{"formula": "Ti2TbN", "sg": "#65", "xc": "DFT-r2SCAN", "remark": "4f moments left out", "net magnetic moment [μB per atom]": 0.00}
{"formula": "SiTe", "sg": "Cmcm", "xc": "r2SCAN+rVV10", "net magnetic moment [μB per atom]": 0.00}
{"formula": "Ba2CaSeO6", "sg": "Fm-3m", "xc": "DFT-r2SCAN", "net magnetic moment [μB per atom]": 0.00}
{"formula": "HgAs2", "sg": "#98", "xc": "DFT-r2SCAN", "net magnetic moment [μB per atom]": 0.00}
{"formula": "NiZnAl4", "sg": "I41/amd", "xc": "DFT-r2SCAN", "net magnetic moment [μB per atom]": 0.00}
{"formula": "Ni2NbSn", "sg": "Fm-3m", "xc": "DFT-r2SCAN", "net magnetic moment [μB per atom]": 0.00}
{"formula": "RuMgO4", "sg": "#63", "xc": "DFT-r2SCAN", "net magnetic moment [μB per atom]": 0.00}
{"formula": "TlRbO2", "sg": "#166", "xc": "DFT-r2SCAN", "net magnetic moment [μB per atom]": 0.00}
{"formula": "Cr3CAs", "sg": "Cmcm", "xc": "DFT-r2SCAN", "net magnetic moment [μB per atom]": 0.60}
{"formula": "In2Hg3Te6", "sg": "#5", "xc": "DFT-r2SCAN", "net magnetic moment [μB per atom]": 0.00}
{"formula": "chalcopyrite AgGaSe2", "sg": "I-42d", "xc": "r2SCAN+rVV10", "net magnetic moment [μB per atom]": 0.00}
{"formula": "orthorhombic CoTe2", "xc": "DFT-r2SCAN", "net magnetic moment [μB per atom]": 0.33}
{"formula": "MoGdSr2O6", "sg": "#14", "xc": "DFT-HSE06", "remark": "the magnetic order is undecided", "net magnetic moment [μB per atom]": 0.80}
{"formula": "RuY3Ge2", "sg": "#62", "xc": "DFT-r2SCAN", "net magnetic moment [μB per atom]": 0.00}
{"formula": "ZnCa", "sg": "#63", "xc": "DFT-r2SCAN", "net magnetic moment [μB per atom]": 0.00}
{"formula": "Zn2Si2As3P", "sg": "C2", "xc": "DFT-HSE06", "net magnetic moment [μB per atom]": 0.00}
{"formula": "Pt5Pd4Fe", "sg": "#65", "xc": "DFT-r2SCAN", "net magnetic moment [μB per atom]": 0.60}
{"formula": "AlLa2Te", "sg": "#63", "xc": "r2SCAN+rVV10", "remark": "the magnetic order is undecided", "net magnetic moment [μB per atom]": 0.06}
{"formula": "Co21Mo2B6", "sg": "#225", "xc": "DFT-r2SCAN", "net magnetic moment [μB per atom]": 0.86}
{"formula": "Zn5SeS4", "sg": "P3m1", "xc": "r2SCAN+rVV10", "net magnetic moment [μB per atom]": 0.00}
{"formula": "Chevrel-phase YMo6S8", "sg": "R-3", "xc": "DFT-r2SCAN", "net magnetic moment [μB per atom]": 0.00}
{"formula": "ordered V3Sn0.5Si0.5", "sg": "#200", "xc": "DFT-PBEsol", "net magnetic moment [μB per atom]": 0.00}
{"formula": "Sr2SnO4", "sg": "Cmce", "xc": "DFT-r2SCAN", "net magnetic moment [μB per atom]": 0.00}
{"formula": "Ba2Nb2TeO10", "sg": "Pbca", "xc": "DFT-r2SCAN", "net magnetic moment [μB per atom]": 0.00}
{"formula": "GaRh4Fe3", "sg": "#123", "xc": "DFT-r2SCAN", "net magnetic moment [μB per atom]": 1.65}
{"formula": "BaK4Sb2", "sg": "#166", "xc": "r2SCAN+rVV10", "net magnetic moment [μB per atom]": 0.00}
{"formula": "Th2C2Sb", "sg": "#15", "xc": "DFT-r2SCAN", "net magnetic moment [μB per atom]": 0.00}
{"formula": "Al2MgGeN4", "sg": "#82", "xc": "DFT-r2SCAN", "net magnetic moment [μB per atom]": 0.00}
{"formula": "HgBa5", "sg": "#12", "xc": "DFT-r2SCAN", "remark": "the magnetic order is undecided", "net magnetic moment [μB per atom]": 0.00}
{"formula": "HgP", "sg": "R-3m", "xc": "DFT-r2SCAN", "net magnetic moment [μB per atom]": 0.00}
{"formula": "SrCu2O2", "sg": "I41/amd", "xc": "DFT-r2SCAN", "net magnetic moment [μB per atom]": 0.00}
{"formula": "Ti2Cu3", "sg": "P4/nmm", "xc": "DFT-PBEsol", "remark": "the magnetic order is undecided", "net magnetic moment [μB per atom]": 0.00}